Simulation summary

DFT (r2SCAN) run on ordered W2.5Mo0.5Al in P-4m2, tetragonal finished: modulus of rigidity = 150 GPa, E-modulus = 378 GPa, Poisson's coefficient ν = 0.26, density = 14.5 g/cm3, modulus of hydrostatic compression = 262 GPa, A^U = 0.25